Relaxed structures from a DFT study of these cases:
- N on O's site with added H near the interface of amorphous Al2O3 on ZnO(11-20)
- N on O's site near the interface of amorphous Al2O3 on ZnO(11-20)

They can include metastable forms and reference structures, such as a clean host or a free molecule. Learned potentials proposed many of the starting structures, and made any amorphous part.

A periodic cell (Al50NO138Zn64, charge +2, net moment 1 μB), relaxed in r2SCAN:
253
Lattice="11.2082 0 0 0 10.4233 0 0 0 24.4161" pbc="T T T"
Zn 7.525 2.709 0.247
O 3.925 7.169 0.513
O 9.646 1.748 0.591
Zn 3.806 5.172 0.619
O 7.549 10.064 0.617
Zn 9.534 10.215 0.599
O 7.54 4.608 0.717
O 3.758 2.097 0.848
Zn 1.839 2.629 0.79
O 1.847 4.632 0.768
Zn 1.98 7.925 0.781
Zn 7.618 7.946 0.841
O 1.974 9.825 0.8
Zn 3.717 0.093 0.911
O 9.452 7.294 0.859
Zn 9.289 5.264 0.952
O 6.682 2.091 2.208
Zn 4.795 7.81 2.246
Zn 6.69 0.142 2.304
Zn 10.303 2.537 2.257
O 4.699 4.662 2.294
Zn 6.607 5.209 2.25
O 4.846 9.798 2.312
Zn 0.99 10.417 2.323
O 0.995 1.978 2.382
Zn 4.847 2.699 2.393
O 10.377 4.53 2.395
O 1.091 7.19 2.431
O 6.648 7.205 2.364
Zn 10.45 7.827 2.449
O 10.347 9.783 2.364
Zn 1.004 5.239 2.468
Zn 9.416 0.002 3.948
O 3.85 1.975 3.94
O 9.42 1.975 3.934
Zn 7.563 2.639 3.856
O 7.539 4.607 3.938
Zn 3.829 5.241 3.944
O 3.862 7.214 3.896
O 7.561 9.791 3.912
Zn 3.84 10.417 3.88
Zn 1.976 2.585 3.963
O 1.983 4.561 4.017
Zn 9.412 5.179 3.995
O 9.438 7.158 4.01
Zn 2.001 7.846 4.019
Zn 7.575 7.807 3.968
O 1.968 9.816 3.976
O 6.657 1.956 5.528
Zn 4.795 2.6 5.535
Zn 10.358 2.584 5.536
Zn 6.636 5.215 5.545
Zn 4.778 7.803 5.53
O 4.787 9.778 5.484
Zn 0.95 10.412 5.523
Zn 6.649 10.402 5.516
O 1.016 1.96 5.58
O 4.774 4.572 5.556
O 10.373 4.555 5.612
Zn 1.025 5.192 5.603
O 1.03 7.166 5.612
O 6.646 7.193 5.612
Zn 10.372 7.794 5.601
O 10.306 9.774 5.609
Zn 3.693 10.421 6.944
Zn 7.601 2.596 7.114
O 3.825 7.134 7.144
O 1.87 9.749 7.145
O 9.456 1.94 7.202
O 3.829 1.962 7.158
Zn 1.954 2.588 7.166
O 1.963 4.554 7.231
O 7.592 4.559 7.156
Zn 3.831 5.169 7.159
Zn 9.459 5.171 7.226
O 9.453 7.152 7.238
Zn 1.969 7.774 7.212
Zn 7.585 7.764 7.221
O 7.55 9.757 7.222
Zn 9.416 10.394 7.238
Zn 6.365 0.028 8.546
O 4.582 9.67 8.502
Zn 4.803 2.626 8.724
Zn 4.796 7.716 8.739
O 1.055 1.925 8.826
O 6.659 1.938 8.758
Zn 10.395 2.571 8.783
O 4.798 4.575 8.797
Zn 1.058 5.173 8.848
Zn 6.684 5.153 8.774
Zn 10.378 7.732 8.838
Zn 1.035 10.371 8.768
O 10.397 4.538 8.87
O 6.685 7.134 8.877
O 1.052 7.158 8.885
O 10.351 9.725 8.893
Zn 3.794 0.045 10.093
Zn 2.066 2.615 10.345
O 7.644 4.424 10.326
O 9.508 1.798 10.439
O 3.932 1.967 10.388
Zn 7.623 2.44 10.376
O 3.942 7.111 10.429
Zn 2.096 7.745 10.417
O 2.031 9.728 10.369
O 2.019 4.578 10.464
Zn 3.911 5.125 10.452
Zn 9.484 5.101 10.522
O 9.432 7.139 10.482
Zn 7.551 7.669 10.575
O 5.835 10.169 10.564
Zn 9.937 10.355 10.639
N 6.178 9.002 11.18
O 1.241 1.805 11.997
Zn 10.566 2.433 11.971
Zn 6.825 4.958 12.042
Zn 4.972 7.632 12.047
O 6.812 1.796 12.147
Zn 4.886 2.432 12.072
O 10.575 4.383 12.07
O 4.922 4.45 12.078
Zn 10.493 7.607 12.085
Zn 1.186 5.175 12.21
O 1.269 7.218 12.233
Zn 1.337 10.241 12.151
O 10.636 9.596 12.252
O 6.775 6.855 12.437
Zn 6.647 10.28 12.666
O 8.135 4.109 13.128
O 2.919 9.412 13.13
O 8.175 9.209 13.177
O 2.528 4.214 13.291
O 9.354 6.516 13.282
O 9.393 1.514 13.437
O 3.641 1.65 13.402
Al 2.106 2.512 13.427
O 3.837 6.765 13.392
Al 7.854 2.453 13.474
Al 2.402 7.773 13.541
Al 4.072 5.005 13.609
Al 7.932 7.493 13.625
Al 9.766 4.822 13.688
Al 9.678 9.943 13.951
Al 3.796 0.099 14.212
O 5.543 10.169 14.333
O 0.684 2.877 14.369
O 0.31 5.522 14.376
O 0.028 0.285 14.62
O 6.877 2.025 14.859
Al 10.492 1.965 14.868
O 4.955 4.18 14.874
O 10.055 8.378 14.879
O 1.474 8.148 15.049
O 9.605 3.682 15.1
Al 0.034 7.068 15.154
Al 6.847 0.322 15.442
Al 1.338 4.313 15.41
O 7.595 7.373 15.373
O 8.601 10.393 15.518
O 2.686 0.261 15.643
O 2.802 5.532 15.695
Al 1.07 9.836 15.736
O 2.511 3.001 16.026
Al 6.23 3.257 15.976
Al 3.835 4.139 16.313
O 6.918 4.9 16.271
O 5.013 7.753 16.328
Al 9.066 7.814 16.304
Al 6.363 6.574 16.449
O 10.203 1.804 16.618
O 10.381 6.665 16.638
Al 9.981 3.556 16.843
O 4.753 2.649 16.931
O 0.365 4.365 16.927
Al 3.235 1.562 16.961
Al 3.483 6.734 16.992
O 6.342 0.101 17.078
Al 9.504 0.189 17.122
O 11.195 9.751 17.214
O 7.357 2.784 17.366
O 4.593 5.376 17.488
O 1.773 6.819 17.73
O 8.795 8.829 17.697
Al 5.055 9.119 17.695
O 3.946 0.059 17.881
Al 7.464 4.627 17.954
Al 0.214 5.915 18.02
O 7.246 6.634 18.021
O 9.231 4.48 18.18
Al 7.053 1.305 18.256
O 3.929 7.87 18.435
O 2.16 1.58 18.46
O 8.698 0.757 18.627
O 2.823 4.146 18.883
Al 7.648 8.135 18.898
Al 11.152 9.034 18.883
Al 1.349 3.06 19.119
Al 4.534 4.535 19.089
O 10.716 7.313 19.135
Al 2.403 7.646 19.171
O 6.192 9.14 19.161
Al 2.854 0.142 19.252
O 6.292 4.199 19.25
O 1.677 9.236 19.323
O 10.88 2.41 19.352
O 0.436 4.767 19.448
Al 10 3.974 19.78
O 6.308 1.506 19.93
Al 9.711 1.28 20.105
O 10.418 9.967 20.184
O 8.667 2.8 20.316
O 2.199 6.645 20.509
O 8.191 7.764 20.516
Al 5.763 10.287 20.48
Al 6.997 3.163 20.551
Al 2.325 4.81 20.7
Al 9.825 6.981 20.666
O 3.956 10.312 20.678
O 4.199 4.752 20.819
O 1.784 3.038 20.886
O 9.502 5.254 20.931
O 6.891 4.411 21.827
O 11.053 7.686 21.775
O 6.675 9.672 21.859
O 1.395 0.162 22.02
O 10.149 1.172 21.972
Al 10.891 9.914 21.966
Al 5.297 5.103 22.138
O 5.469 6.864 22.146
Al 7.117 7.803 22.137
Al 1.65 1.967 22.221
Al 1.611 7.109 22.162
O 1.818 5.281 22.384
Al 3.149 10.12 22.354
Al 8.663 4.958 22.529
O 2.939 8.283 22.542
O 3.306 1.58 22.732
O 8.492 6.81 22.797
O 8.786 3.304 23.104
Al 10.113 2.264 23.376
Al 4.582 7.93 23.414
O 0.669 2.756 23.509
O 4.629 4.184 23.523
O 10.162 9.237 23.461
O 6.124 1.585 23.642
O 10.291 5.33 23.62
Al 10.217 7.382 23.579
O 4.522 9.817 23.581
Al 6.363 10.174 23.626
Al 4.553 2.408 23.682
Al 0.832 5.102 23.791
O 6.391 8.256 23.823
O 0.864 7.002 23.925

A periodic cell (Al50NO138Zn64, charge +5), relaxed in r2SCAN:
253
Lattice="11.2082 0 0 0 10.4233 0 0 0 24.4161" pbc="T T T"
Zn 7.515 2.692 0.198
O 9.645 1.771 0.546
O 3.891 7.157 0.501
Zn 3.788 5.155 0.573
O 7.536 10.05 0.595
Zn 9.523 10.235 0.566
Zn 1.823 2.61 0.731
O 7.534 4.575 0.698
O 3.752 2.101 0.823
O 1.826 4.611 0.753
O 9.424 7.285 0.848
Zn 1.959 7.929 0.755
Zn 7.6 7.941 0.815
O 1.975 9.829 0.781
Zn 3.719 0.095 0.901
Zn 9.268 5.258 0.944
O 6.677 2.09 2.207
Zn 10.309 2.548 2.213
Zn 6.596 5.205 2.21
Zn 4.779 7.812 2.2
Zn 0.993 0.003 2.297
Zn 6.688 0.147 2.272
O 4.691 4.665 2.261
O 6.627 7.197 2.342
O 4.846 9.801 2.316
O 10.349 9.794 2.332
O 1 1.986 2.357
Zn 4.841 2.701 2.361
O 10.383 4.537 2.378
O 1.085 7.191 2.422
Zn 10.452 7.84 2.402
Zn 1.014 5.238 2.451
Zn 7.589 2.677 3.804
Zn 3.856 0.02 3.875
Zn 9.444 0.026 3.912
O 3.871 1.997 3.95
O 9.438 1.997 3.92
Zn 1.991 2.595 3.923
O 7.555 4.64 3.924
Zn 3.846 5.259 3.909
O 3.885 7.234 3.895
Zn 7.587 7.829 3.881
O 7.584 9.809 3.895
O 2.01 4.568 3.999
Zn 9.432 5.206 3.958
O 9.441 7.187 3.999
Zn 2.027 7.871 3.963
O 1.989 9.836 3.964
Zn 6.65 0.085 5.426
Zn 1.015 0.028 5.514
O 6.677 2.04 5.531
Zn 10.413 2.626 5.48
Zn 4.804 2.667 5.514
Zn 6.658 5.254 5.51
Zn 10.453 7.824 5.521
Zn 4.803 7.866 5.48
O 4.813 9.833 5.523
O 1.064 1.994 5.596
O 4.8 4.637 5.564
O 10.405 4.596 5.583
Zn 1.071 5.196 5.577
O 1.078 7.176 5.584
O 6.661 7.234 5.599
O 10.365 9.798 5.581
Zn 7.814 7.996 6.867
Zn 3.774 0.076 6.989
Zn 7.685 2.655 7.05
Zn 9.497 0.047 7.18
O 3.892 2.028 7.191
O 9.509 2 7.181
Zn 1.995 2.629 7.177
O 2.031 4.596 7.222
O 7.629 4.646 7.168
Zn 3.876 5.234 7.156
Zn 9.523 5.223 7.186
O 3.885 7.218 7.152
O 9.499 7.209 7.217
Zn 1.97 7.818 7.155
O 1.966 9.794 7.161
O 7.589 9.881 7.158
Zn 6.498 0.244 8.5
O 4.717 9.865 8.681
Zn 1.053 10.404 8.749
O 6.734 2.133 8.833
Zn 10.484 2.559 8.761
Zn 4.789 2.685 8.767
O 10.478 4.523 8.779
Zn 6.721 4.826 8.802
Zn 1.13 5.206 8.83
O 1.133 7.19 8.848
Zn 10.45 7.794 8.807
Zn 4.404 7.94 8.796
O 10.373 9.782 8.85
O 1.149 1.953 8.879
O 4.822 4.669 8.858
O 6.892 8.056 9.755
Zn 3.658 0.196 10.114
N 6.669 9.204 10.174
O 9.723 7.028 10.435
O 2.011 9.727 10.367
O 9.566 1.903 10.457
O 3.993 2.029 10.452
Zn 2.066 2.644 10.48
Zn 7.723 2.596 10.482
O 2.034 4.609 10.491
O 7.662 4.755 10.463
Zn 9.736 4.98 10.481
Zn 3.911 5.153 10.535
O 3.954 7.171 10.479
Zn 2.027 7.75 10.476
Zn 9.939 0.004 10.587
Zn 7.99 6.779 11.149
O 5.847 9.282 11.159
O 1.367 1.803 12.135
O 6.777 1.816 12.088
Zn 10.693 2.362 12.071
O 10.601 4.307 12.085
Zn 4.938 7.473 12.144
Zn 4.846 2.513 12.191
O 4.791 4.527 12.24
Zn 1.18 5.143 12.234
O 1.269 7.191 12.241
Zn 10.539 7.639 12.158
O 10.631 9.641 12.174
Zn 1.331 10.269 12.179
Zn 6.645 4.954 12.43
O 6.719 6.946 12.606
Zn 6.618 10.365 12.666
O 9.166 6.388 12.99
O 8.104 4.024 13.087
O 8.112 9.26 13.058
O 2.901 9.389 13.108
O 9.363 1.464 13.408
O 3.705 1.62 13.469
Al 7.834 2.385 13.478
O 2.407 4.222 13.457
O 3.751 6.787 13.501
Al 2.325 7.792 13.574
Al 9.72 4.778 13.654
Al 2.167 2.462 13.771
Al 8.11 7.602 13.803
Al 3.905 5.06 13.891
Al 9.644 9.939 13.869
Al 3.822 0.03 14.193
O 0.532 2.881 14.321
O 5.553 10.063 14.291
O 0.164 5.573 14.358
O 9.886 8.22 14.481
O 11.2 0.231 14.6
O 6.805 1.95 14.81
Al 10.42 1.899 14.869
O 4.94 4.191 14.983
O 1.351 8.137 15.047
O 9.519 3.654 15.097
Al 11.077 7.121 15.15
Al 1.287 4.353 15.271
Al 6.847 0.243 15.422
O 7.567 7.2 15.426
O 8.608 10.364 15.472
O 2.679 0.187 15.595
O 2.496 2.871 15.734
O 2.82 5.475 15.69
Al 1.05 9.821 15.732
Al 6.139 3.168 15.954
O 4.974 7.711 16.311
O 6.958 4.759 16.397
Al 3.692 4.028 16.505
Al 6.237 6.399 16.535
O 10.207 1.768 16.621
O 10.324 6.648 16.655
Al 10.062 3.529 16.791
Al 8.727 7.377 16.777
Al 3.228 1.43 16.906
O 4.695 2.51 16.865
O 0.419 4.37 16.866
Al 3.505 6.731 16.989
O 6.334 10.361 17.038
Al 9.498 0.113 17.092
O 11.196 9.706 17.174
O 7.27 2.527 17.318
O 4.718 5.427 17.45
O 1.815 6.799 17.719
Al 5.057 9.056 17.683
O 8.884 8.831 17.76
Al 7.519 4.165 17.95
O 7.362 6.853 17.915
O 3.925 10.399 17.856
Al 0.273 5.904 17.998
O 9.267 4.375 18.144
Al 7.001 1.099 18.291
O 2.98 3.937 18.343
O 2.108 1.481 18.357
O 3.972 7.811 18.483
O 8.691 0.7 18.617
Al 11.114 8.985 18.844
Al 1.423 3.01 19.01
Al 4.556 4.497 19.006
Al 7.656 8.287 18.974
O 10.716 7.242 19.121
Al 2.823 0.088 19.223
O 6.292 4.098 19.224
Al 2.421 7.635 19.181
O 6.175 9.214 19.188
O 1.648 9.193 19.285
O 10.935 2.394 19.373
O 0.584 4.727 19.409
Al 10.046 3.933 19.772
O 6.294 1.461 19.962
Al 9.716 1.25 20.067
O 8.661 2.79 20.233
O 10.41 9.929 20.155
O 2.13 6.659 20.521
O 8.18 7.759 20.535
Al 5.698 10.286 20.541
Al 6.995 3.095 20.584
O 4.076 4.783 20.668
Al 9.807 6.961 20.661
O 3.9 10.294 20.671
O 1.933 3.046 20.76
Al 2.193 4.861 20.755
O 9.544 5.22 20.907
O 6.825 4.406 21.775
O 11.015 7.674 21.773
O 10.107 1.158 21.924
O 6.649 9.645 21.87
Al 10.865 9.913 21.94
O 1.366 0.186 21.97
Al 5.213 5.098 22.032
Al 1.664 1.991 22.133
O 5.412 6.856 22.106
Al 7.077 7.776 22.143
Al 1.553 7.128 22.186
O 1.758 5.287 22.404
Al 3.1 10.118 22.357
Al 8.645 4.944 22.506
O 2.886 8.285 22.554
O 3.285 1.574 22.709
O 8.463 6.78 22.78
O 8.733 3.269 23.015
Al 10.094 2.267 23.313
O 0.654 2.776 23.408
O 4.553 4.182 23.425
Al 4.543 7.919 23.4
O 10.142 9.239 23.443
O 6.104 1.577 23.618
Al 4.534 2.407 23.648
O 10.246 5.292 23.611
Al 10.178 7.386 23.569
O 4.497 9.808 23.566
Al 6.338 10.159 23.619
Al 0.779 5.088 23.809
O 6.35 8.223 23.82
O 0.809 6.992 23.938

A periodic cell (Al50NO138Zn64, charge +5), relaxed in r2SCAN:
253
Lattice="11.2082 0 0 0 10.4233 0 0 0 24.4161" pbc="T T T"
Zn 7.5 2.683 0.182
O 3.891 7.139 0.5
O 9.65 1.754 0.56
Zn 3.782 5.138 0.58
O 7.541 10.032 0.571
Zn 9.527 10.219 0.572
Zn 1.821 2.592 0.735
O 7.533 4.56 0.699
O 3.748 2.078 0.829
O 1.821 4.595 0.758
O 9.418 7.267 0.844
Zn 1.959 7.91 0.76
Zn 7.593 7.918 0.8
O 1.978 9.809 0.778
Zn 3.723 0.07 0.908
Zn 9.269 5.238 0.946
Zn 6.688 0.109 2.244
O 6.668 2.055 2.179
Zn 10.321 2.522 2.221
Zn 6.595 5.184 2.208
Zn 4.786 7.779 2.204
O 4.692 4.634 2.266
O 6.636 7.169 2.336
O 4.849 9.768 2.319
O 10.366 9.766 2.329
Zn 1.008 10.398 2.304
O 1.01 1.96 2.368
Zn 4.838 2.671 2.366
O 10.384 4.51 2.38
O 1.09 7.164 2.428
Zn 10.455 7.81 2.396
Zn 1.015 5.213 2.46
Zn 7.606 2.622 3.747
O 7.602 9.775 3.839
O 9.45 1.958 3.938
Zn 2.018 2.563 3.923
O 7.573 4.574 3.911
Zn 3.845 5.22 3.913
O 3.895 7.192 3.899
Zn 7.603 7.797 3.883
Zn 3.883 10.389 3.898
Zn 9.461 10.402 3.916
O 3.89 1.946 3.963
O 2.009 4.535 4.01
Zn 9.443 5.172 3.971
O 9.46 7.15 4.002
Zn 2.036 7.829 3.975
O 2.015 9.796 3.962
Zn 6.693 10.419 5.404
O 6.691 1.966 5.519
Zn 4.813 2.583 5.541
Zn 10.474 2.564 5.474
Zn 6.635 5.191 5.463
O 6.66 7.15 5.546
Zn 4.808 7.801 5.501
Zn 10.474 7.808 5.517
Zn 1.049 10.401 5.517
O 1.109 1.948 5.601
O 4.794 4.55 5.564
O 10.419 4.528 5.588
Zn 1.077 5.176 5.59
O 1.106 7.149 5.607
O 4.839 9.78 5.559
O 10.4 9.782 5.577
Zn 7.847 2.723 6.789
Zn 7.8 7.64 6.977
O 7.717 9.661 6.97
Zn 3.787 10.404 7.045
Zn 3.855 5.176 7.131
O 3.922 1.957 7.246
O 9.534 1.964 7.22
Zn 1.992 2.576 7.2
O 2.018 4.54 7.243
O 7.647 4.609 7.151
Zn 9.588 5.164 7.214
O 3.881 7.135 7.156
O 9.612 7.132 7.207
Zn 2.013 7.793 7.189
O 1.952 9.77 7.181
Zn 9.518 10.413 7.193
Zn 6.465 9.499 8.303
Zn 6.715 5.219 8.716
O 4.62 9.626 8.693
Zn 10.461 2.579 8.832
Zn 4.594 2.741 8.836
Zn 4.67 7.603 8.827
Zn 10.505 7.823 8.779
Zn 1.081 10.41 8.78
O 1.138 1.959 8.906
O 10.473 4.543 8.862
O 4.852 4.646 8.868
Zn 1.138 5.186 8.858
O 1.156 7.173 8.889
O 6.722 7.399 8.857
O 10.388 9.807 8.898
O 6.701 1.658 9.526
N 6.742 0.436 9.791
Zn 3.775 0.141 10.149
O 7.649 4.762 10.371
O 9.578 7.191 10.385
O 2.052 9.77 10.398
O 9.594 1.923 10.534
O 3.986 2.02 10.518
Zn 2.061 2.607 10.523
O 2.088 4.577 10.486
Zn 9.642 5.185 10.501
Zn 7.679 7.302 10.55
Zn 2.1 7.799 10.461
Zn 3.946 5.135 10.581
O 3.98 7.154 10.571
Zn 9.957 0.022 10.651
O 6.09 0.012 10.8
Zn 7.946 2.894 10.953
O 10.632 4.403 12.031
Zn 10.726 2.441 12.119
Zn 10.526 7.664 12.051
O 1.369 1.81 12.188
Zn 6.757 5.142 12.199
Zn 1.23 5.174 12.191
O 1.272 7.213 12.22
Zn 4.906 7.441 12.234
O 10.655 9.636 12.243
Zn 1.353 10.278 12.198
Zn 4.934 2.559 12.271
O 4.879 4.605 12.283
O 6.779 7.153 12.303
O 6.866 2.045 12.357
Zn 6.75 0.143 12.713
O 8.176 4.157 12.954
O 9.256 6.517 13.034
O 8.146 9.336 13.033
O 2.931 9.389 13.125
O 2.427 4.246 13.445
O 9.392 1.521 13.455
O 3.715 1.654 13.489
Al 9.77 4.888 13.595
O 3.736 6.799 13.579
Al 2.301 7.804 13.582
Al 8.057 7.654 13.674
Al 2.176 2.496 13.8
Al 7.997 2.644 13.794
Al 3.928 5.061 13.898
Al 9.627 9.969 13.931
Al 3.845 0.056 14.193
O 0.51 2.951 14.312
O 5.591 10.135 14.267
O 0.156 5.603 14.366
O 0.01 0.237 14.63
O 9.741 8.29 14.754
Al 10.486 1.881 14.877
O 6.813 2.046 14.927
O 9.379 3.65 15.008
O 4.89 4.198 15.043
O 1.298 8.156 15.029
Al 11.026 7.141 15.164
Al 1.271 4.399 15.283
O 7.438 7.216 15.269
Al 6.827 0.325 15.45
O 8.584 0.036 15.488
O 2.688 0.192 15.6
O 2.458 2.878 15.742
O 2.768 5.486 15.724
Al 1.063 9.823 15.761
Al 6.077 3.208 16.044
O 4.915 7.735 16.312
O 6.932 4.79 16.407
Al 3.636 4.047 16.54
Al 6.215 6.441 16.479
Al 8.717 7.552 16.539
O 10.189 1.831 16.611
Al 9.976 3.585 16.74
O 10.256 6.645 16.654
O 0.34 4.397 16.825
Al 3.208 1.426 16.931
O 4.642 2.534 16.929
Al 3.469 6.744 17.007
Al 9.495 0.167 17.105
O 6.301 10.402 17.051
O 11.206 9.765 17.197
O 7.225 2.584 17.398
O 4.682 5.441 17.463
O 1.763 6.825 17.716
O 8.89 8.891 17.701
Al 5.033 9.056 17.698
O 7.365 6.95 17.777
O 3.896 10.396 17.873
Al 7.487 4.238 17.98
Al 0.206 5.924 17.989
O 9.237 4.389 18.145
Al 6.984 1.121 18.316
O 2.091 1.49 18.377
O 2.934 3.968 18.372
O 3.937 7.815 18.502
O 8.678 0.731 18.625
Al 11.086 9 18.848
Al 7.675 8.296 18.908
Al 1.389 3.013 19.028
Al 4.527 4.523 19.021
O 10.691 7.262 19.124
Al 2.8 0.089 19.244
Al 2.378 7.638 19.187
O 6.179 9.218 19.176
O 6.27 4.158 19.26
O 1.619 9.201 19.31
O 10.915 2.385 19.398
O 0.541 4.725 19.385
Al 10.025 3.931 19.765
O 6.27 1.471 19.98
Al 9.693 1.256 20.091
O 10.374 9.93 20.167
O 8.641 2.796 20.253
O 2.105 6.649 20.521
O 8.151 7.741 20.486
Al 5.689 10.278 20.536
Al 6.975 3.106 20.591
O 4.057 4.775 20.69
Al 9.781 6.961 20.66
O 3.891 10.287 20.678
O 1.905 3.051 20.772
Al 2.183 4.857 20.762
O 9.527 5.217 20.904
O 6.817 4.4 21.801
O 11.001 7.664 21.774
O 10.095 1.152 21.942
O 6.645 9.634 21.859
Al 10.853 9.908 21.945
O 1.355 0.181 21.969
Al 5.201 5.09 22.045
Al 1.65 1.986 22.14
O 5.398 6.847 22.098
Al 7.064 7.768 22.115
Al 1.539 7.121 22.189
O 1.754 5.282 22.412
Al 3.09 10.11 22.363
Al 8.639 4.937 22.504
O 2.875 8.275 22.556
O 3.271 1.566 22.713
O 8.461 6.784 22.754
O 8.733 3.265 23.031
Al 10.089 2.259 23.329
O 0.648 2.77 23.421
O 4.546 4.167 23.437
Al 4.537 7.907 23.397
O 10.142 9.228 23.448
O 6.095 1.563 23.61
O 10.239 5.288 23.608
Al 10.172 7.377 23.564
O 4.493 9.797 23.564
Al 6.335 10.143 23.607
Al 4.525 2.391 23.651
Al 0.772 5.079 23.814
O 6.343 8.208 23.806
O 0.801 6.982 23.943
